First-principles data

SmSI (R$\bar{3}$m, #166), (0001) surface plane, I termination above Sm, from the bulk band edges; r2SCAN+rVV10 (remark: 4f levels left out); electron affinity: 3.72 eV